{"formula": "CrNb2SiO10", "sg": "P-4, no. 81", "xc": "r²SCAN+rVV10", "formation enthalpy [eV/atom]": -2.56}